Calculated properties

Q: What does r²SCAN give for Sc$_{8}$MnAl$_{2}$ in Immm, No. 71?
A: The shortest Sc–Mn bond length is 2.62 Å, the shortest Sc–Al bond length is 3.03 Å and the smallest scandium–scandium separation d$_{min}$ is 3.03 Å.

Task: estimate the r2SCAN shifted to the HSE06 gap result for CsMgH$_{3}$ in R$\bar{3}$m, No. 166.
Answer: E$_{onset}$ (direct absorption, α = 1/μm) 4.44 eV, computed blueshift of the absorption onset from the bandgap 0.76 eV, E$_{onset}$ (direct absorption, α = 10/μm) 5.30 eV, direct absorption coefficient at 589 nm 0.00 per μm and ideal solar cell efficiency for a 0.5 μm thick absorber with direct absorption only 0.0 %